Simulation summary

Formula  Functional  Remark  Result
monoclinic SrNb₂O₆(010) on top of orthorhombic Sb₂S₃(100)  r2SCAN+rVV10  -  ideal work of separation 0.62 J/m²; smallest cross-interface atomic separation 2.31 Å; potential step due to the interface dipole -0.27 eV
orthorhombic CoB(110) on top of delafossite PtCoO₂(011̄2)  r2SCAN+rVV10  -  ideal work of separation 2.66 J/m²; smallest cross-interface atomic separation 1.48 Å; contact potential difference 0.27 eV
Na(110) on NiGe(111) (MnP structure)  r2SCAN+rVV10  -  ideal work of separation 1.36 J/m²; adhesion work (no more than twice the surface energy of the metal) 0.53 J/m²; contact angle 0 degrees; equilibrium interfacial distance d0 1.45 Å
Immm Nb3B4(001) on Pm-3m CsBr(110)  r2SCAN+rVV10  this method failed a lab check: work of separation  ideal work of separation 0.50 J/m²